DFT results

compound  symmetry  system  functional  remark  isotropic component of the aluminum-27 hyperfine interaction [MHz]  ²⁷Al dipolar hyperfine coupling b (A_∥ = a_iso + 2b) [MHz]
AlN (aluminum nitride)  -  complex formed by Ca substituting for Al and Mg substituting for Al, charge +1, spin 3/2, about Cs symmetry, nucleus: Al with 4 N at 1.86 to 1.89 Å, 1.86 Å from the atom with the most spin, mean of 2 alike  DD-PBE0 on HSE06 geometries  a state with opposed spins is lower; the ground state is unsure; the isotropic part lacks core polarization  -8.88  0.28
alpha-Al2O3  R-3c  F on O's site next to Zn on Al's site, charge +1, spin 1/2, about C1 symmetry, nucleus: Al with 6 O at 1.85 to 1.95 Å, 1.95 Å from the atom with the most spin  HSE  the isotropic part lacks core polarization  -14.6  0.97